compound  space group  observed  theory  calculated Eg^dir [eV]
orthorhombic CaEuC2O6  Pmn21, orthorhombic  -  r²SCAN  0.40
triclinic MnTlO2  P-1, triclinic  -  GGA-PBEsol  0.90
tetragonal Ba2AsO  I4/m, tetragonal  -  HSE  1.70
Na2CdO2  C2/c  -  r²SCAN  1.45
Cu2TcCl6  R-3  -  HSE  1.93
alpha-AlNaO2  -  -  HSE  6.90
Ag2BeO2  Ibam  -  HSE  2.81
FeRuTe4  P2/m  -  HSE  1.54
orthorhombic WO3  Ibam, orthorhombic  WO3 (P21/c): smallest direct gap 3.5 eV (direct optical gap, photoelectrochemical)  HSE  2.45
monoclinic Ga2P3H3  Cc, monoclinic  -  HSE  3.08
hexagonal PF5  P63/mmc, hexagonal  -  r²SCAN+D4  8.56
tetragonal TcLaKO4  P4/nmm, tetragonal  -  r²SCAN+rVV10  1.29
NbS2Br2  P-1  -  HSE  2.47
cubic BiCs2IO6  Fm-3m, cubic  -  HSE  2.65
NaCaSb  Pnma  -  HSE  1.84
tetragonal GdTe2O5Cl  P4/nmm, tetragonal  -  r²SCAN+rVV10  3.40